Simulation summary

We ran DFT (PBEsol) on monoclinic PtNbTa3 (Cm) and found that its isotropic aggregate VP is 4.533 km/s, its polycrystalline shear wave velocity is 2.237 km/s and its Debye temperature (elastic) is 290.6 K.